Simulation summary

| Formula | Theory | Remark | 298 K enthalpy of the transition structure on the singlet PES relative to infinitely separated reactants [kJ mol⁻¹] |
|---|---|---|---|
| the gas-phase ligand exchange TaF5 + BBr3 → TaBrF4 + BBr2F | ωB97M-V//ωB97X-D3(BJ) | not checked against measurements; part of the path wasn't followed, so the barrier may be higher | -13.6 |